{"compound": "titanium tantalum silicide (TiTaSi4)", "space_group": "C2, no. 5", "method": "GGA-PBEsol", "mean density of states in a window of roughly ±0.4 eV centred on EF [states/eV per atom]": 0.411}
{"compound": "WMoS3Te", "space_group": "Imm2, no. 44", "system": "V_Mo^{0} defect (site 1 of 2), simulation box of 24 atoms", "method": "PBE+D3(BJ)", "remark": "doubtful: the moment doesn't fit the electron count, so bands are partly filled on this k-mesh", "theoretical E_LUMO − E_HOMO [eV]": 0.000}
{"compound": "intermetallic Cu2NiSn", "space_group": "P21/m, no. 11", "system": "(0 1 0) face, 8.6 Å thick film", "method": "r²SCAN", "work function φ [eV]": 4.7}
{"compound": "scandium oxide (Sc2O3)", "space_group": "P-3m1, no. 164", "system": "(0001) face, 16.7 Å thick film", "method": "PET-OMat-S+D3(BJ) (machine-learned potential)", "specific surface energy [J/m^2]": 0.8}